Task: estimate the HSE06 result for SrMgBeN2 (space group P-1, #2).
Answer: magnetic moment 0.00 μB/atom

Q: What does r2SCAN+U give for Mg5NiPt2O8 (space group P4/mmm, #123)?
A: The magnetic moment is 0.00 μB/atom.

Q: What does PBEsol give for LaWSbO6 (space group P212121, #19)?
A: The magnetic moment is 0.00 μB/atom.

Q: What does r2SCAN give for AcNi2Sb2 (space group P4/nmm, #129)?
A: The magnetic moment is 0.00 μB/atom.